Calculated properties

Task: estimate the MS2 result for α-ThSi2-type lanthanum digermanide (uniaxial strain ∥ [001]: +0.5%).
Answer: electronic DOS in a window of about ±0.2 eV centered on the Fermi energy 0.363 states/eV per atom

Task: estimate the r²SCAN result for YCuZn (Cmcm) (on the lattice of YPdZn).
Answer: electronic DOS in a window of about ±0.2 eV centered on the Fermi energy 0.607 states/eV per atom, Drude ħω_p (rms average over x, y and z) 4.594 eV and ρ × λ (directional average) 12.38 10⁻¹⁶ Ω m²

Task: estimate the r²SCAN result for Al1 Ga2 Mo3 Sb3 (Fmm2, orthorhombic) (-0.8% equibiaxial strain in (100)).
Answer: electronic DOS in a window of about ±0.2 eV centered on the Fermi energy 0.101 states/eV per atom, strain energy per atom 2.618 meV per atom and average in-plane stress (tensile positive) -3.131 GPa

Q: What does MS1 give for Ga5 Ir1 Sc1 (P4/mmm, tetragonal)?
A: The electronic DOS in a window of about ±0.2 eV centered on the Fermi energy is 0.291 states/eV per atom.

Task: estimate the optB86b-vdW result for Ge2 Hg1 Ni1 Y1 (I-4m2, tetragonal) (cell parameters taken from YNiHgSi<sub>2</sub>).
Answer: electronic DOS in a window of about ±0.2 eV centered on the Fermi energy 0.245 states/eV per atom

Task: estimate the r2SCAN+SOC result for La3 Lu1 S4 (Cmmm, orthorhombic).
Answer: electronic DOS in a window of about ±0.2 eV centered on the Fermi energy 0.484 states/eV per atom

Q: What does AM05 give for Au1 C1 Mn1 Sc2 (P4/mmm, tetragonal) (pressurized to 2 GPa) (remark: not the ground state)?
A: The electronic DOS in a window of about ±0.2 eV centered on the Fermi energy is 0.765 states/eV per atom, the DOS spin polarization near E<sub>F</sub> is -22.13 % and the maximum atom-resolved spin moment is 2.496 Bohr magnetons.

Task: estimate the optB86b-vdW result for Sr2Au3Ga (Pmm2).
Answer: electronic DOS in a window of about ±0.2 eV centered on the Fermi energy 0.594 states/eV per atom

Q: What does HSE give for Cu1 Mo1 Ti2 (P4/mmm, tetragonal) (cell parameters taken from Ti<sub>2</sub>MoAl)?
A: The electronic DOS in a window of about ±0.2 eV centered on the Fermi energy is 0.708 states/eV per atom and the average band velocity magnitude at E<sub>F</sub> is 4.219 10⁵ m/s.

Task: estimate the LDA (VWN) result for N1 Sc1 Zr1 (P-6m2, hexagonal).
Answer: electronic DOS in a window of about ±0.2 eV centered on the Fermi energy 0.380 states/eV per atom

Q: What does AM05 give for iron chromium sulfide (C2/m, monoclinic)?
A: The electronic DOS in a window of about ±0.2 eV centered on the Fermi energy is 0.778 states/eV per atom.

Task: estimate the HISS result for Ti2Cr2C3 (C2/m).
Answer: electronic DOS in a window of about ±0.2 eV centered on the Fermi energy 0.410 states/eV per atom

Q: What does r²SCAN give for As1 La1 Rh1 (I4<sub>1</sub>md, tetragonal) (-0.75% equibiaxial strain in (001))?
A: The electronic DOS in a window of about ±0.2 eV centered on the Fermi energy is 0.516 states/eV per atom, the strain energy per atom is 0.918 meV per atom and the average in-plane stress (tensile positive) is -0.863 GPa.

Task: estimate the LDA result for CaScZnGa (F-43m).
Answer: electronic DOS in a window of about ±0.2 eV centered on the Fermi energy 0.545 states/eV per atom and average band velocity magnitude at E<sub>F</sub> 4.075 10⁵ m/s

Task: estimate the r2SCAN+SOC result for W2VC3 (Cm).
Answer: electronic DOS in a window of about ±0.2 eV centered on the Fermi energy 0.542 states/eV per atom

Q: What does SCAN give for PdSb2 (Pnnm) (+2.4% uniaxial strain along [010])?
A: The electronic DOS in a window of about ±0.2 eV centered on the Fermi energy is 0.371 states/eV per atom, the strain energy per atom is 6.099 meV per atom and the longitudinal stress in uniaxial tension (+) or compression (−) is 3.314 GPa.

Task: estimate the HSE result for Cr2 V1 (C2/m, monoclinic).
Answer: electronic DOS in a window of about ±0.2 eV centered on the Fermi energy 0.416 states/eV per atom

Q: What does GGA-PBEsol give for Al1 La1 Pd1 (P-6m2, hexagonal) (cell parameters taken from LaPdGa)?
A: The electronic DOS in a window of about ±0.2 eV centered on the Fermi energy is 0.916 states/eV per atom, the average band velocity magnitude at E<sub>F</sub> is 4.044 10⁵ m/s, the Drude ħω_p (rms average over x, y and z) is 4.643 eV, the intraband plasma frequency ω<sub>p</sub> (E ∥ ab) is 4.923 eV, the ω<sub>p</sub> ∥ c is 4.026 eV and the ρ × λ (directional average) is 10.88 10⁻¹⁶ Ω m².

Task: estimate the GGA-PBEsol result for Ta2WMoN4 (P3m1).
Answer: electronic DOS in a window of about ±0.2 eV centered on the Fermi energy 0.316 states/eV per atom, isotropic shear modulus μ (Hill approximation) 239.2 GPa, VRH Young's modulus 591.7 GPa, elastic constant C<sub>11</sub> 648.7 GPa, elastic constant C<sub>12</sub> 213.1 GPa and elastic constant C<sub>13</sub> 218.5 GPa

Q: What does r²SCAN give for In1 Zr3 (P6<sub>3</sub>/mmc, hexagonal) (cell parameters taken from Ti<sub>3</sub>In)?
A: The electronic DOS in a window of about ±0.2 eV centered on the Fermi energy is 0.732 states/eV per atom.

Q: What does r²SCAN give for Cu4 La1 Y1 (F-43m, cubic)?
A: The electronic DOS in a window of about ±0.2 eV centered on the Fermi energy is 0.946 states/eV per atom, the Drude ħω_p (rms average over x, y and z) is 4.083 eV and the ρ × λ (directional average) is 9.994 10⁻¹⁶ Ω m².

Q: What does r2SCAN+SOC give for IrCu3 (P-6m2)?
A: The electronic DOS in a window of about ±0.2 eV centered on the Fermi energy is 0.552 states/eV per atom.

Q: What does vdW-DF-cx give for Cd1 Zn2 Zr1 (P4/mmm, tetragonal)?
A: The electronic DOS in a window of about ±0.2 eV centered on the Fermi energy is 0.456 states/eV per atom and the average band velocity magnitude at E<sub>F</sub> is 6.136 10⁵ m/s.

Q: What does GGA-PBEsol give for La1 N3 Zr2 (I4/mmm, tetragonal)?
A: The electronic DOS in a window of about ±0.2 eV centered on the Fermi energy is 0.291 states/eV per atom, the isotropic shear modulus μ (Hill approximation) is 117.3 GPa, the VRH Young's modulus is 293.6 GPa, the elastic constant C<sub>11</sub> is 332.0 GPa, the elastic constant C<sub>12</sub> is 154.1 GPa and the elastic constant C<sub>13</sub> is 97.69 GPa.

Q: What does r²SCAN give for Cu1 Te4 Zn3 (P-43m, cubic) (+2% equibiaxial strain in (110)) (remark: doubtful: the k-mesh, or the interpolation on it, may be too coarse)?
A: The electronic DOS in a window of about ±0.2 eV centered on the Fermi energy is 0.491 states/eV per atom.

Task: estimate the GGA-PBEsol result for Pt1 V1 (P4/mmm, tetragonal).
Answer: electronic DOS in a window of about ±0.2 eV centered on the Fermi energy 0.682 states/eV per atom and average band velocity magnitude at E<sub>F</sub> 4.635 10⁵ m/s

Task: estimate the sX-LDA result for C1 Si3 (P-6m2, hexagonal).
Answer: electronic DOS in a window of about ±0.2 eV centered on the Fermi energy 0.121 states/eV per atom

Q: What does r²SCAN give for TaOsRh2 (P4/mmm)?
A: The electronic DOS in a window of about ±0.2 eV centered on the Fermi energy is 0.690 states/eV per atom and the average band velocity magnitude at E<sub>F</sub> is 5.031 10⁵ m/s.

Q: What does vdW-DF-cx give for Hf3CO2 (Immm)?
A: The electronic DOS in a window of about ±0.2 eV centered on the Fermi energy is 0.297 states/eV per atom.

Q: What does vdW-DF3-opt1 give for Cu2 Ir1 Ni1 (P4mm, tetragonal)?
A: The electronic DOS in a window of about ±0.2 eV centered on the Fermi energy is 1.060 states/eV per atom and the average band velocity magnitude at E<sub>F</sub> is 2.754 10⁵ m/s.

Q: What does GGA-PBEsol give for Al3 In2 Rh1 Y3 (P-62m, hexagonal) (remark: doubtful)?
A: The electronic DOS in a window of about ±0.2 eV centered on the Fermi energy is 0.417 states/eV per atom.

Task: estimate the HSE result for Al2 Pt1 Rh1 (Fm-3m, cubic).
Answer: electronic DOS in a window of about ±0.2 eV centered on the Fermi energy 0.529 states/eV per atom and average band velocity magnitude at E<sub>F</sub> 5.982 10⁵ m/s